* clean (110) facet of W, reaction [C2H3O2]* + WF6 → F* + [C2H3O2]WF5* at a full inhibitor layer of acetic acid (bound by AcOH → C2H3O2* + ½ H2; 7.4 per nm²), 1.48 nm² slab cell, gas phase at 10 Pa: transition-state theory on optB88-vdW//r2SCAN+rVV10 (remark: not checked against measurements; a higher saddle may lie on the way; its electronic state is in doubt; the adsorbed precursor is ionized, so this holds only at about one per cell; the product can fall back, so it assumes a further step that takes 1 s; with estimated vibrations) log10 of the net rate per site in s⁻¹, ignoring competing reactions (250 °C) -24.0, log10 of the net rate per site in s⁻¹, ignoring competing reactions (400 °C) -18.8, log10 of the net rate per site in s⁻¹, ignoring competing reactions (550 °C) -15.6
* clean (0001) facet of Ru, reaction [C4H9S]* + Ru(acac)3 → acac* + [C4H9S]Ru(acac)2 (Ru(acac)3 = tris(acetylacetonato)ruthenium) at a full inhibitor layer of butanethiol (bound by BuSH → C4H9S* + ½ H2; 5.7 per nm²), less one molecule per cell,, 1.57 nm² slab cell, gas phase at 10 Pa: transition-state theory on r2SCAN+rVV10 (remark: not checked against measurements; a structure isn't fully relaxed; a surface atom is drawn up, over an unknown barrier; from a constrained structure, not a true saddle; the final products' energy is unknown; with estimated vibrations) log10 of the net rate per site in s⁻¹, ignoring competing reactions (150 °C) -72.2, log10 of the net rate per site in s⁻¹, ignoring competing reactions (250 °C) -59.8, log10 of the net rate per site in s⁻¹, ignoring competing reactions (350 °C) -51.3
* clean (100) surface of TiN, reaction [C4H9S]* + Ru(cymene)(chd) → [C4H9S]Ru(cymene)* + chd (Ru(cymene)(chd) = (1,3-cyclohexadiene)(p-cymene)ruthenium) at a full inhibitor layer of butanethiol (bound by BuSH → C4H9S* + ½ H2; 5.6 per nm²), 1.78 nm² slab cell, gas phase at 10 Pa: transition-state theory on r2SCAN+rVV10 (remark: not checked against measurements; from a constrained structure, not a true saddle; its electronic state is in doubt; the final products' energy is unknown; the reference layer relaxed to a lower form; with estimated vibrations) log10 of the net rate per site in s⁻¹, ignoring competing reactions (150 °C) -74.1, log10 of the net rate per site in s⁻¹, ignoring competing reactions (250 °C) -60.4, log10 of the net rate per site in s⁻¹, ignoring competing reactions (350 °C) -51.1
* amorphous SiO2 film surface with an areal OH density of 4.1/nm², reaction O-H* + Mo(MeCp)(CO)2(NO) → O-Mo(CO)2(NO)* + MeCpH (Mo(MeCp)(CO)2(NO) = dicarbonyl(methylcyclopentadienyl)(nitrosyl)molybdenum) at a full inhibitor layer of (dimethylamino)trimethylsilane (bound by SiMe3(NMe2) + H* → SiC3H9* + C2H7N; 2.8 per nm²), less one molecule per cell,, 1.45 nm² slab cell, gas phase at 10 Pa: transition-state theory on optB88-vdW//r2SCAN+rVV10 (remark: not checked against measurements; from a constrained structure, not a true saddle; includes a rearrangement of the surface; one patch of a glass that a learned potential made; the slab has a lower form; with estimated vibrations) log10 of the net rate per site in s⁻¹, ignoring competing reactions (150 °C) -5.3, log10 of the net rate per site in s⁻¹, ignoring competing reactions (250 °C) -4.1, log10 of the net rate per site in s⁻¹, ignoring competing reactions (350 °C) -3.6
* amorphous HfO2 with 6.7 F per nm², reaction F* + MoOCl4 → Cl* + MoOFCl3, 1.19 nm² cell, gas at 10 Pa: transition-state theory on r2SCAN+rVV10 (remark: this method missed its lab check on sticking probabilities; one patch of a glass that a learned potential made; the slab has a lower form; with estimated vibrations) log10 of the net rate per site in s⁻¹, ignoring competing reactions (150 °C) -2.0, log10 of the net rate per site in s⁻¹, ignoring competing reactions (250 °C) 1.1, log10 of the net rate per site in s⁻¹, ignoring competing reactions (350 °C) 2.0, log10 of the net rate per site in s⁻¹, ignoring competing reactions (450 °C) 1.7